First-principles data

Within vdW-DF-cx, monoclinic Ge$_2$NiPd (P2$_1$/m) (+3% isotropic strain within the (010) plane) is found to have a DOS within ~0.2 eV of E$_F$ of 0.354 states/eV per atom.
orthorhombic HfSi$_2$W (Pmc2$_1$) was studied in PBE, where its DOS within ~0.2 eV of E$_F$ equals 0.603 states/eV per atom.
Within optB88-vdW, PbSnBi2 (R3m) is found to have a DOS within ~0.2 eV of E$_F$ of 0.537 states/eV per atom and a Fermi velocity averaged over the Fermi surface of 9.888 10⁵ m/s.
Within LDA, orthorhombic AlF$_5$Ta (Immm) is found to have a DOS within ~0.2 eV of E$_F$ of 0.833 states/eV per atom.